We ran DFT-PBEsol on HfSnSi4CGe5 (space group R3) and found that its density of states within about 0.4 eV of the Fermi level is 0.450 states/eV per atom.